Simulation summary

reaction Ir(cod)(Cp)* → Ir(cyclo[CCH2CH2CHCHCH2CH2CH])(Cp)* + H* on Ir(211) precovered with 7.7 O per nm², 1.82 nm² cell, cod: 1,5-cyclooctadiene | harmonic transition-state theory on RPBE//rev-vdW-DF2 (remark: the barrier may be too high, as the path starts above the reactants' lowest state; the barrier may be too low, as DFT didn't follow the whole path; any barrier to entering the layer is left out; DFT didn't follow the whole path; may be too fast, as any rise to the separated fragments isn't counted) | log10 of the probability of reaction per impinging gas molecule at 300 °C, provided the layer does not block it: -22.3